GaAl$_2$NP$_2$ (P3m1) / PET-MAD-S 1.6 (machine-learned potential) / formation enthalpy -0.58 eV/atom
CaIn2SbP (P63mc) / MACE-MPA-0 (machine-learned potential) / formation enthalpy -0.48 eV/atom
SrAu2O4 (I41/a) / DFT-PBEsol (remark: doubtful: it includes the strain energy of another functional's geometry) / formation enthalpy -1.20 eV/atom
ordered Hg$_{0.2}$Cd$_{0.8}$Te (I$\bar{4}$) / DFT-PBEsol / formation enthalpy -0.34 eV/atom
SiO$_2$ (silicon dioxide) (I4$_1$/amd) / TPSS (remark: doubtful: it includes the strain energy of another functional's geometry) / formation enthalpy -2.71 eV/atom [experimental value: SiO2 (alpha quartz, P3121): formation enthalpy -910.94 kJ/mol]
InGaAl4N6 (P3m1) / PET-MAD-S 1.6 (machine-learned potential) / formation enthalpy -1.17 eV/atom
MnFe2PtGe2 (P3m1) / DFT-PBEsol / formation enthalpy -0.13 eV/atom
Cd$_5$Hg$_3$S$_7$Se (R3m) / DFT-PBE / formation enthalpy -0.44 eV/atom
Ti4O5 (I4/m) / r²SCAN+rVV10 (remark: doubtful: it includes the strain energy of another functional's geometry) / formation enthalpy -3.03 eV/atom
Sr$_2$TiRuO$_6$ (P4/mmm) / TPSS / formation enthalpy -2.54 eV/atom
InAs (indium(III) arsenide) (P6$_3$/mmc) / revPBE / formation enthalpy -0.01 eV/atom [experimental value: InAs (F-43m): formation enthalpy -0.304 eV/atom (298 K)]
CoNi$_2$CuAl$_4$ (Pmmm) / SevenNet-l3i5 (machine-learned potential) / formation enthalpy -0.56 eV/atom
ordered In$_{0.5}$Al$_{1.5}$O$_3$ (Cm) / DFT-r2SCAN (remark: doubtful: it includes the strain energy of another functional's geometry) / formation enthalpy -2.75 eV/atom
K$_2$OsH$_5$Br (I4mm) / SevenNet-l3i5 (machine-learned potential) (remark: not the ground state; doubtful: it relaxed to a cell whose proportions differ from the given one's by over 8%) / formation enthalpy -0.27 eV/atom
TiGe (R$\bar{3}$m) / MACE-MPA-0 (machine-learned potential) (remark: doubtful: it includes the strain energy of another functional's geometry) / formation enthalpy 0.24 eV/atom
Sc$_2$AgCu (P4mm) / PET-MAD-S 1.6 (machine-learned potential) / formation enthalpy -0.17 eV/atom